First-principles data

crystal, symmetry, system, method, remark, result
silver boride (Ag5B3), I4/mcm, -, r2SCAN, -, net magnetization 0.00 μB/atom
Cu2HgSiTe2Se2, Fmm2, -, r2SCAN, with spin-orbit coupling, energy relative to competing phases 43 meV atom⁻¹
Sc3CuGa2 intermetallic, P-3m1, (01-11) surface, r2SCAN, -, surface energy σ 1.42 J/m²
Ca3YMn3O3(BO3)4, Pm, -, r2SCAN+U, -, D_calc 3.80 g/cc; energy relative to competing phases 17 meV atom⁻¹
CsFe2As2, I4/mmm, (001) surface, r2SCAN, -, ionization potential (IP) 1.04 eV
CdInSbTe, R3m, -, "AMSET without the carriers' screening of phonons (r2SCAN's bands fitted to HSE06's, with spin-orbit coupling)", -, "hole mobility at 600 K (AMSET) 92 cm²/Vs; peak thermoelectric power factor (PF) for holes calculated with AMSET at 600 K 16.2 μW/(cm K²); Seebeck coefficient calculated with AMSET at 600 K and a hole concentration of 10¹⁹ cm⁻³ 295 μV K⁻¹; ZT_max (p-type, T = 600 K, κph assumed) 0.57; hole mobility μh at 600 K along the second-highest-mobility axis (AMSET) 120 cm²/Vs; polar optical phonon scattering rate of holes in the pure crystal at 600 K 49.4 per ps"
zinc beryllium sulfide (ZnBe2S3), Fdd2, -, "AMSET without the carriers' screening of phonons (r2SCAN's bands fitted to HSE06's, with spin-orbit coupling)", -, "electron mobility at 600 K (AMSET) 46 cm²/Vs; n-type PF_max at 600 K calculated with AMSET 13.5 μW/(cm K²); Seebeck coefficient calculated with AMSET at 600 K and an electron concentration of 10¹⁹ cm⁻³ -317 μV K⁻¹; zT_max (n-type, 600 K, assumed κ_lat) 0.44; AMSET-calculated n-type mobility at 600 K along the axis with the second-highest mobility 52 cm²/Vs; polar optical phonon scattering rate of electrons in the pure crystal at 600 K 91.5 per ps"
Ta3In intermetallic, P4/mmm, -, r2SCAN, -, energy width of the hyperbolic regime 0.00 eV; chroma C* 4; L* colour parameter 76; a* (redness/greenness) 4; b* value -1; plasma energy (minimum over polarisation directions) 3.09 eV